DFT results

HSE06 on r²SCAN geometries run on amorphous In-Zn oxide (In:Zn = 5:1), O atom (bonded to 4 In; to 3 In without the defect; 3.26 Å from the defect) at an O vacancy (charge +2; the missing O was bonded to 3 In and 1 Zn; nearest metals Zn at 2.1 Å, In at 2.4 Å, In at 2.5 Å, In at 2.6 Å and In at 3.1 Å) (remark: such values missed their lab check; a learned potential made the glass) finished: C_Q (e²qQ/h) of ¹⁷O = 3.35 MHz
DFT (r2SCAN) run on amorphous In-Ga oxide (In:Ga = 3:1), O atom (bonded to 2 In and 1 Ga; 3.50 Å from the defect) at interstitial H (charge -1; as a hydroxyl; nearest metals In at 2.6 Å, In at 2.6 Å, In at 3.0 Å, In at 3.0 Å and Ga at 3.2 Å) (remark: not checked against measurements; a learned potential made the glass; it may ionize in a larger cell; metals trap two of the electrons, and in HSE06 such forms are almost never as stable as charge +1; includes a lasting rearrangement of the glass; without the cell's charged background, about 0.2 eV higher per unit of positive charge; with the core hole its sign may differ) finished: initial-state oxygen 1s core-electron binding energy minus its mean value in the film without defects = 0.09 eV, initial-state O 1s core-level binding energy shift relative to the same atom in the defect-free structure = 0.03 eV
PBEsol on HSE06 geometries run on GaN, Ta dopant on a Ga site, charge +1, spin 1/2, about Cs symmetry, nucleus: Ga with 4 N at 1.93 to 1.97 Å, 3.19 Å from the atom with the most spin (remark: the isotropic part lacks core polarization) finished: ⁶⁹Ga isotropic hyperfine coupling = 210 MHz, dipolar hyperfine coupling T(⁶⁹Ga) (A∥ = A_iso + 2T) = 3.34 MHz
r²SCAN+rVV10 on rescaled r²SCAN geometries run on MoN (space group Pnma), V_Mo–Br complex, Br coordinated by 5 Mo and 6 N, host N displaced from the lattice sites (remark: not checked against measurements; the small cell strains the interstitial, raising its energy; the small cell strains the trapped impurity, raising its energy) finished: interstitial Br–vacancy binding energy without zero-point correction (positive = attractive) = 2.54 eV, Br–vacancy binding energy (relative to interstitial Br, positive for attraction, with r2SCAN ZPE correction) = 2.55 eV
DFT-PBEsol run on Ru (space group P6₃/mmc), randomly distributed Pd_Ru substitutional defects, c = 3.1/100 per lattice site finished: calculated density = 12.7 g/cc, volume change relative to the perfect crystal with the same number of lattice sites (uncertainty at least 0.5 percentage points) = 0.2 %
HSE06 on r²SCAN geometries run on amorphous In-Ga-Zn oxide (In:Ga:Zn = 1:3:6), Ga atom (bonded to 4 O; 3.50 Å from the defect) at an O vacancy (charge +2; the missing O was bonded to 1 In and 3 Zn; nearest metals Zn at 2.0 Å, Zn at 2.0 Å, In at 2.4 Å, Zn at 2.5 Å and Zn at 2.9 Å) (remark: such values missed their lab check; a learned potential made the glass) finished: ⁷¹Ga quadrupole coupling C_Q (eQV_zz/h) = -8.7 MHz
DFT (r2SCAN) run on WC (space group P6̄m2), freestanding 0.71-nm-thick (0001)-oriented thin film, ordered array of 6.8 chlorine adatoms per nm² on the upper face of 5 atomic layers ending in tungsten on both sides (remark: not checked against measurements; the adsorbed atoms are so close that they probably repel and overlap) finished: energy of adsorption per chlorine atom from 1/2 Cl₂, negative when bound, neglecting zero-point vibrations = -2.57 eV
DFT (r2SCAN) run on non-crystalline In-Ga oxide of metal composition In:Ga = 1:2, O atom (bonded to 1 In and 2 Ga; 2.52 Å from the defect) at an O vacancy holding one H (charge -1; as H on metal; the missing O was bonded to 2 In and 1 Ga; nearest metals In at 1.9 Å, In at 1.9 Å, Ga at 1.9 Å, In at 3.3 Å and Ga at 3.5 Å) (remark: not checked against measurements; a learned potential made the glass; metals trap two of the electrons, and in HSE06 such forms are almost never as stable as charge +1; without the cell's charged background, about 0.2 eV higher per unit of positive charge; with the core hole its sign may differ) finished: initial-state oxygen 1s core-electron binding energy minus its mean value in the film without defects = 0.12 eV, initial-state O 1s core-level binding energy shift relative to the same atom in the defect-free structure = -0.23 eV
DFT (r2SCAN) run on IrAl (space group Pm3̄m), V_Al–Br complex, Br with 8 Ir and 6 Al neighbors, including Al vacancy formation, chemical potentials from gaseous Br₂ for Br and the pure element for Al (remark: not checked against measurements; the real crystal is probably full of vacancies, unlike this ideal one) finished: energy of solution ΔE_sol (ZPE not included) = 7.13 eV, E_sol (with ZPE) = 7.15 eV
hybrid DFT (HSE06) run on β-Ga2O3 (space group C2/m), Be on Ga's site, charge 0, spin 1/2, on the Ga site with 4 O at a mean 1.84 Å, about Cs symmetry, nucleus: Ga with 4 O at 1.83 to 1.88 Å, 4.38 Å from the atom with the most spin (remark: the isotropic part lacks core polarization) finished: ⁶⁹Ga isotropic hyperfine coupling = -2.56 MHz, dipolar hyperfine coupling T(⁶⁹Ga) (A∥ = A_iso + 2T) = 0.20 MHz
r²SCAN with HSE06 band edges run on cubic ZnS, Fe in an interstitial position (remark: a lower state may be missing) finished: zero-phonon line energy E_ZPL for capture of an electron by the defect with charge +2 = 2.07 eV, relaxation energy for electron capture in charge state +2 = 0.44 eV, mean energy of the phonons coupled to electron capture by a center of charge +2 = 25 meV, lower-bound estimate of the Huang–Rhys parameter S for electron trapping in charge state +2 = 17.5, classical energy barrier to non-radiative electron capture by the defect in charge state +2 = 1.49 eV, PL FWHM (300 K, electron capture, initial charge +2) = 0.37 eV
HSE06 on r²SCAN+rVV10 geometries run on chlorine-doped 2H-WS₂ (P63/mmc) at a doping concentration of 2.3×10²¹ cm⁻³ (6.25% of S sites), bulk layered crystal, periodic neutral dopants, undoped r2SCAN+rVV10 lattice, site symmetry 3m, no SOC (remark: this method missed its lab check; another form is close in energy, and other methods may prefer it) finished: cc component of the optical mass tensor for undoped host bands rigidly filled to the same electron density = 0.772 m0, conductivity effective mass perpendicular to c (pristine host, rigid-band model, same electron density) = 0.534 m0
harmonic transition-state theory on r²SCAN+rVV10//rev-vdW-DF2 run on reaction SiH3N(CH3)2* → N(CH3)2* + SiH3* on Ni-terminated δ-Ni2Si(100) (axes b < a < c) precovered with 22.9 Ni per nm², supercell area of 1.05 nm² (remark: the same calculation in rev-vdW-DF2 missed its lab check on clean surfaces' barriers; may include the slab's own magnetism; may be too fast, as any rise to the separated fragments isn't counted) finished: common logarithm of the reaction probability per molecule striking the surface from the gas at 300 °C = 0.0
harmonic transition-state theory on RPBE//rev-vdW-DF2 run on reaction Sc(Me-amd)Cp2* → Sc(CH3NC(CH3)NCH2)Cp2* + H* on Al/Sc-terminated Al3Sc(111) precovered with 2.5 CH3CH(CH2)CH3 per nm², 2.03 nm² cell, Me-amd: N,N'-dimethylacetamidinate (remark: may be too fast, as any rise to the separated fragments isn't counted; the reactant is unbound in this method, so this means little) finished: log10 of the rate constant of the forward reaction in s⁻¹ at 200 °C = -1.1, log10 of the rate constant of the forward reaction in s⁻¹ at 300 °C = 1.3, log10 of the rate constant of the forward reaction in s⁻¹ at 400 °C = 3.0
HSE06-D3(BJ)//r²SCAN+rVV10 run on bare (110) surface of GaSb, etch step HF(g) → F (on 1 Ga) + H (on 1 Sb) (HF splitting its H-F bond, starting over Ga and Sb), cell area 1.58 nm² (remark: its k-points omit Γ, so the gap may be too wide) finished: calculated initial thin-slab band gap including surface states = 1.66 eV, position of the slab's highest filled level prior to reaction, with the vacuum level set to zero = -5.24 eV, energy of the lowest unoccupied state of the initial slab, referenced to vacuum = -3.57 eV, calculated band gap of the thin slab at the transition state, including surface states = 1.59 eV, calculated bandgap of the thin slab with surface states in the adsorbed-product configuration = 1.59 eV
hybrid DFT (HSE06) run on Hf₀.₅Zr₀.₅O₂/SiO₂ gate stack on Si(001), O atom (bonded to 1 Si at 1.65 Å, 1 Hf at 2.14 Å and 1 Zr at 2.25 Å; 2.8 Å from the defect's centre; 0.8 Å into the amorphous SiO2 from the SiO2/Hf0.5Zr0.5O2 interface nearest the channel's lower face) at an O vacancy (charge 0; 0.1 Å into the amorphous SiO2 from the SiO2/Hf0.5Zr0.5O2 interface nearest the channel's lower face) in a stack (remark: one small model of the interface) finished: IAO partial charge on O in the ground state = -0.85 e
LAK on r²SCAN geometries run on non-crystalline In-Ga oxide of metal composition In:Ga = 2:1, O atom (bonded to 2 In and 2 Ga; 3.41 Å from the defect) at an O vacancy holding one H (charge -1; as H on metal; the missing O was bonded to 1 In and 2 Ga; nearest metals In at 1.7 Å, Ga at 1.9 Å, Ga at 2.4 Å, In at 3.2 Å and Ga at 3.4 Å) (remark: such values missed their lab check; a learned potential made the glass; it may ionize in a larger cell; metals trap two of the electrons, and in HSE06 such forms are almost never as stable as charge +1) finished: C_Q (e²qQ/h) of ¹⁷O = 1.75 MHz
DFT (r2SCAN) run on InP (space group F-43m), Ge on In's site at the P core of the perfect 60° dislocation, Burgers vector 1/2⟨110⟩, line along ⟨110⟩, glide plane (111), core structure: glide set, with a 5/7 ring and a single period, one defect per 16.7 Å of line (remark: this method missed its lab check in Si; includes the potential of a charged line, which depends on the cell) finished: binding energy to the dislocation in charge state +1 (positive = attractive) = 0.71 eV
DFT (r2SCAN) run on non-crystalline In–Ga–Zn oxide with [In]:[Ga]:[Zn] = 10:1:1, O atom (bonded to 3 In; 3.26 Å from the defect) at an O vacancy (charge +2; the missing O was bonded to 4 In; nearest metals In at 2.3 Å, In at 2.5 Å, In at 2.5 Å, In at 3.1 Å and In at 3.6 Å) (remark: not checked against measurements; a learned potential made the glass; without the cell's charged background, about 0.2 eV higher per unit of positive charge; with the core hole its sign may differ) finished: initial-state oxygen 1s core-electron binding energy minus its mean value in the film without defects = -0.10 eV, initial-state O 1s core-level binding energy shift relative to the same atom in the defect-free structure = 0.17 eV
r²SCAN ΔSCF on r²SCAN+rVV10 geometries run on hydroxylated wurtzite ZnO(0001), with 5.6 bridging OH per nm², surface Zn atom (bonded to 3 O, and to S of the adsorbate; 1.3 Å below the adsorbate-free surface's top heavy atom) beside intact adsorbed EtSH, coverage 0.92 per nm² (remark: its lab check passed, but had no case like this; the slab has an unscreened polarization field; the slab's own field lowers the top's lines by roughly 0.2 eV against the substrate's; at best metastable, as a reacted form is lower; a bond of the surface opens) finished: Zn 2p3/2 CLS relative to the substrate component = 0.42 eV, initial-state Zn 2p3/2 chemical shift referenced to the substrate signal = 0.49 eV
LAK on r²SCAN geometries run on amorphous Ga-Zn oxide (Ga:Zn = 1:1), O atom (bonded to 1 Ga and 3 Zn; to 1 Ga and 2 Zn without the defect; 3.88 Å from the defect) at an O vacancy holding one H (charge -1; as H on metal; the missing O was bonded to 2 Ga and 1 Zn; nearest metals Ga at 1.7 Å, Ga at 2.0 Å, Zn at 2.2 Å, Ga at 3.6 Å and Ga at 3.6 Å) (remark: such values missed their lab check; a learned potential made the glass; metals trap two of the electrons) finished: C_Q (e²qQ/h) of ¹⁷O = 2.52 MHz
PBE0-D3(BJ)/SMD//B3LYP-D4 run on Sc–O scission reaction between HF and a water-solvated scandium silicate cluster (Sc(OH)₂(H₂O)-OSi(OH)₃), pathway other than the lowest located, new ligand first coordinates at the metal center, 3 additional waters treated explicitly, 1 molar etchant (remark: this method missed its lab check; the metal has fewer neighbors than in many solids, so may react far more easily than its film; the metal may hold too few waters; ωB97M-V's barriers on metals are below measured ones; forms with a further bridge, which can be much lower, were left out) finished: overall free-energy barrier ΔG‡ (25 °C, largest climb from the reactants or any earlier minimum) = 43.2 kJ/mol
r²SCAN on r²SCAN+rVV10 geometries run on fluorinated monoclinic HfO₂(001) surface with 7.6 bridging F atoms per nm², N atom (bonded to 2 C and Hf, and to Hf of the surface; one of 2 alike) of intact adsorbed Hf(NMe2)4, adsorbed at an areal density of 0.95/nm² (remark: one of several forms of this termination; the surface is metastable, as it has a lower form) finished: Bader atomic charge q(N) in the electronic ground state = -1.29 e, final-state partial charge on N from Bader analysis, including the charge of the core hole = -1.21 e, gain in QTAIM electron population of the adsorbate due to the core hole (exaggerates the charge transfer) = 0.21
r²SCAN+rVV10 run on BPSG oxide with atomic ratios B/Si = 3/14 and P/Si = 2/14 (simulation cell Si₂₈B₆P₄O₇₅), reaction Si-O + HCl → Si-Cl + H-O of one molecule with one Si-O bond, one 1.61 Å bond taken as typical, in a 147° Si–O–Si linkage with 4 O on the attacked Si and 2 Si on the leaving-group O, on reaching the transition state (remark: the glass is a bond-switching model; the highest of 2 saddles) finished: Bader atomic charge Q of the attacked silicon centre = 3.22 e, net Bader charge on the departing O = -1.52 e, AIM charge on the chlorine atom from the reactant molecule = -0.75 e, q_Bader(transferred H) = 0.67 e